Calculated properties

At the r²SCAN ΔSCF on r²SCAN+rVV10 geometries level, a surface Al atom (bonded to 3 O, and to O of the adsorbate; 0.4 Å above the adsorbate-free surface's top heavy atom) beside intact adsorbed AlMe2(OiPr) on bare α-Al2O3(0001) (coverage 0.73 per nm²) (remark: its lab check passed, but had no case like this; at best metastable, as a reacted form is lower) shows a core-level Al 2p3/2 binding-energy shift (relative to the substrate's own line) of 0.19 eV, an initial-state part of the Al 2p3/2 shift (relative to the substrate's own line) of -0.15 eV and a final-state (screening) part of the Al 2p3/2 shift (relative to the substrate's own line) of 0.34 eV.